rhombohedral Rh<sub>2</sub>Zn<sub>5</sub> (No. 166)
functional: r²SCAN
remark: the crystal is unstable
reaction energy for release of solid zinc: -0.04 eV per Zn atom

monoclinic ZnSnSbP (No. 9)
functional: r2SCAN+rVV10
remark: the crystal is unstable
reaction energy for release of solid zinc: 0.11 eV per Zn atom